First-principles data

ZrTa (P-3m1) was studied in DFT (PBE), where its heat of formation equals 0.25 eV per atom.